With GGA-PBEsol, we obtain for cubic thallium tantalum selenide (space group #217) a proportion of the positive thermal expansion contribution cancelled by negative-Grüneisen phonons at 300 K in PBEsol of 0.0 %.
Calculations on orthorhombic ErPdGa (space group #62) with GGA-PBE yield an E_form of -0.90 eV atom⁻¹.
Calculations on GdCr3(BO3)4 (space group R32) with r2SCAN meta-GGA yield a total magnetic moment per atom of 0.80 Bohr magnetons per atom.
With HSE06 hybrid DFT, we obtain for stannite Cu2MnSnS4 (space group I-42m) a theoretical minimum direct band gap of 1.29 eV. When it is measured, the band gap is 1.59 eV (stannite, direct).
Calculations on monoclinic AuAlSiTe4 (space group #5) with HSE06 hybrid DFT yield a theoretical minimum direct band gap of 1.00 eV.
Calculations on Sc2HfCuP3 (space group P-6m2) with GGA-PBE yield a V/N of 17.0 Å3/atom.
With r2SCAN meta-GGA, we obtain for TlInCl2 (space group P-1) an ε_elec from r2SCAN of 5.66.
Calculations on tetragonal NaBa2CuO4 (space group #123) with r2SCAN meta-GGA yield a total magnetic moment per atom of 0.00 Bohr magnetons per atom.